Calculated properties

## wurtzite GaN in P63mc, P on N's site next to interstitial N, charge +1, C1 symmetry
HSE06 at r2SCAN's lattice results
average P–N bond length over 2 bonds to the defect P: 1.758 Å
average N–Ga bond length over 3 bonds to the defect N: 1.906 Å